Calculated properties

We ran r2SCAN+U on BiCoF<sub>8</sub> (space group Cmmm, No. 65) and found that its calculated band gap is 1.92 eV.
When CsO<sub>7</sub>P<sub>2</sub>Sb (space group P312, No. 149) is calculated with DFT (r2SCAN), the calculated band gap is 4.27 eV.
When cupric oxide (space group P4/mbm, No. 127) is calculated with DFT (r2SCAN), the calculated band gap is 0.00 eV.
We ran DFT-PBE on NaFe2Cl7 (space group P21) and found that its calculated band gap is 1.35 eV.